Calculated properties

crystal; symmetry; case; functional; remark; energy of formation [eV]
Cd3ZnTe2Se2; Cmm2; neutral Zn vacancy, 32-atom cell, from the pure elements; MACE-MPA-0+D3(BJ) (machine-learned potential); -; 1.5
Fe4NaSb12 skutterudite; -; neutral Fe vacancy (V_Fe), 34-atom supercell, elemental reference states; SevenNet-l3i5 (machine-learned potential); -; 0.8
GaAlPSb; R3m; neutral Al vacancy, under -2.25% of biaxial strain in the (0001) plane (on the ordered crystal's own axes), 28-atom cell, from the pure elements; DFT (PBEsol); -; 0.8
β-NaS; P63/mmc; neutral S vacancy (V_S), in the sodium-rich limit, using a cell of 32 atoms; r2SCAN meta-GGA; -; -1.2
ScCd3; P63/mmc; neutral Cd-on-Sc antisite, 24-atom cell, Cd-rich; DFT (PBEsol); -; 0.4
β-Li3O4P; Pmn21; neutral P vacancy (V_P), 32-atom supercell, elemental reference states; revPBE+D3(BJ); doubtful: it includes the strain energy of another functional's geometry; 16.5
orthorhombic BCr; Cmcm; neutral interstitial H atom (H_i), in the chromium-rich limit, using a cell of 24 atoms; r2SCAN meta-GGA; -; 1.2
trigonal Ga2InSb3; P3m1; neutral Sb vacancy (V_Sb) (next to 3 Ga and 1 In), 24-atom supercell, elemental reference states; PBE+D3; -; 2.3